Calculated properties

Crystal	Symmetry	System	Method	Remark	Result
ordered SnMgS0.5Se1.5	P3m1	-	GLLB-SC	-	calculated band gap 1.9 eV
NaGeSb	P63mc	-	r2SCAN meta-GGA	-	formation energy -0.3 eV per atom
ordered Al0.6Ga0.4P0.4As0.6	Cm	-	GFN1-xTB (tight binding)	-	bulk modulus 65 GPa
Na3NO3Se	R3c	on the lattice of Ag3NO3Se	M06-2X	-	calculated band gap 6.4 eV
Ba2VO3H	Immm	P = 3 GPa	PBEsol+DMFT	-	largest lasting moment of a d shell in the paramagnet 1.964 μB; largest instantaneous moment of a d shell 2.214 μB
ZrSnS2Te2	P-3m1	-	BEEF-vdW	without LO-TO splitting	highest zone-center phonon frequency 283 cm⁻¹
HfTi2Cr2N5	R3m	-	GGA-PBEsol	-	density of states within about 0.2 eV of the Fermi level 0.362 states/eV per atom; spin polarisation near the Fermi level -14.53 %; largest spin moment on one atom 1.986 μB
CuBC4N4	P-43m	-1% (110) biaxial strain	r2SCAN meta-GGA	-	calculated band gap 3.4 eV